With r²SCAN+rVV10, we obtain for a surface Ru atom (bonded to 3 H and 9 Ru, and to S of the adsorbate; 0.1 Å above the adsorbate-free surface's top heavy atom; one of 3 alike) beside adsorbed atomic S on Ru(0001), with a full layer of H in fcc hollows (coverage 0.99 per nm²) a shortest Ru–H bond of 1.82 Å, a longest Ru–H bond length of 1.91 Å, a min. Ru-Ru bond distance of 2.69 Å, an upper end of the Ru–Ru bond-length range of 2.75 Å and a bond length between surface Ru and adsorbate S of 2.30 Å.